Simulation summary

bare (0001) surface of α-Al$_2$O$_3$, ligand transfer O* + COCl2 → O-COCl* + Cl*, which hands Cl to a top Al atom (originally bonded to 3 O), lateral cell area of 1.37 nm² by r2SCAN+rVV10 → new Cl–Al bond length in the product 2.12 angstrom, new C–O bond length in the product 1.27 angstrom